Calculated properties

Crystal & Method & Minimum adatom–Au distance in the ground-state adsorption geometry [Å] & Δz from the clean surface's topmost atom, at the most stable binding site [Å] & QTAIM (Bader) charge at the minimum-energy site [e] & Magnitude of the Hirshfeld atomic spin population N↑ − N↓ of the adatom at the minimum-energy site [Bohr magnetons] & Energy of the hcp hollow relative to the fcc hollow [eV] \\
\hline
lone H ad-atom on Au(111) & r²SCAN+rVV10 & 1.89 & 0.82 & -0.07 & 0.00 & 0.023 \\